Calculated properties

* Nb₁₂Ta₂Ti (I4/m, tetragonal), under uniaxial strain of -2.25% in the [001] direction, other dimensions fixed: HSEsol N(E) within ~0.4 eV of EF 1.171 states/eV per atom
* Co2AlSi (Fm-3m), spins ferromagnetic: DFT-r2SCAN N(E) within ~0.4 eV of EF 0.266 states/eV per atom, spin polarisation in the vicinity of the Fermi level 54.03 %, Voigt–Reuss–Hill shear modulus 122.7 GPa, polycrystalline Young's modulus (Hill) 310.4 GPa, elastic constant C11 347.2 GPa, elastic constant C12 157.3 GPa
* GeLaMn₂Si (I4mm, tetragonal), spin polarisation off: DFT-PBEsol N(E) within ~0.4 eV of EF 1.370 states/eV per atom, ΔE vs. FM start 247.1 meV per Mn atom
* GeNi₂S₄ (Fd-3m, cubic), (001) in-plane biaxial strain of +3%: DFT-PBEsol N(E) within ~0.4 eV of EF 0.650 states/eV per atom, mean biaxial stress (tension positive) 2.072 GPa
* Cu₆Ta₇ (R-3m, rhombohedral), (0001) in-plane biaxial strain of +0.5%: DFT-r2SCAN N(E) within ~0.4 eV of EF 0.724 states/eV per atom, E_strained − E_unstrained 0.727 meV atom⁻¹, mean biaxial stress (tension positive) 1.799 GPa
* La₂Ni₉Sc (R-3m, rhombohedral): DFT-PBEsol N(E) within ~0.4 eV of EF 0.970 states/eV per atom
* Fe₇Pd₃ (C2/m, monoclinic), ferromagnetic (010) planes stacked antiferromagnetically: DFT-r2SCAN N(E) within ~0.4 eV of EF 0.922 states/eV per atom, highest spin moment of any atom 3.126 μB, total energy with respect to the ferromagnetically initialised solution 267.4 meV per Fe atom
* Al₂CrIn (I4/mmm, tetragonal): DFT-PBEsol N(E) within ~0.4 eV of EF 0.390 states/eV per atom, highest spin moment of any atom 2.213 μB
* Al₂Au₃GaZn₃Zr₃ (P-1, triclinic): r2SCAN+SOC N(E) within ~0.4 eV of EF 0.465 states/eV per atom
* MgCd2Y3Au2Ag (Amm2), Amm2 order with 67% unlike pairs: DFT-HSE06 N(E) within ~0.4 eV of EF 0.556 states/eV per atom
* Hf₃PdSi₃ (C2/m, monoclinic): WC N(E) within ~0.4 eV of EF 0.416 states/eV per atom
* PuSi (Pnma): DFT-HSE06 N(E) within ~0.4 eV of EF 0.323 states/eV per atom, spin polarisation in the vicinity of the Fermi level 13.33 %, highest spin moment of any atom 5.062 μB
* SnMoS3Se (C2/m): rev-vdW-DF2 N(E) within ~0.4 eV of EF 0.481 states/eV per atom
* CoPtAl2 (R3): BEEF-vdW N(E) within ~0.4 eV of EF 0.654 states/eV per atom
* HfMn2Ni9 (I4/mmm), I4/mmm order with 67% unlike pairs: DFT-r2SCAN N(E) within ~0.4 eV of EF 0.581 states/eV per atom, spin polarisation in the vicinity of the Fermi level -26.80 %, highest spin moment of any atom 3.721 μB, relative energy E_rel (reference: P4/mmm ordering) 14.66 meV atom⁻¹
* CrO₄Pd (Cmmm, orthorhombic), ferromagnetic alignment: rMS-RPBEl N(E) within ~0.4 eV of EF 0.333 states/eV per atom, spin polarisation in the vicinity of the Fermi level 63.79 %, highest spin moment of any atom 1.913 μB